Compound & Space group & System & Theory & Result \\
\hline
trigonal IrSn & P3̄m1 & Mo substitutional on Sn, 1 in 18 & optB88-vdW & density of states within about 0.4 eV of the Fermi level 0.432 states/eV per atom \\
Ba2GaSn6 & Fm-3m & - & HSE & density of states within about 0.4 eV of the Fermi level 0.414 states/eV per atom \\
orthorhombic HfNiP & Pnma & Nb substitutional on Hf, 1 in 8 & HSE & density of states within about 0.4 eV of the Fermi level 0.322 states/eV per atom \\
trigonal Sr₃Fe₂SnO₉ & P3̄ & neutral antisite Sn on the Fe sublattice, 45-atom cell & r²SCAN & density of states within about 0.4 eV of the Fermi level 0.064 states/eV per atom; spin polarisation near the Fermi level 91.08 %; net spin moment of the cell 20 μB; largest spin moment on one atom 3.369 μB \\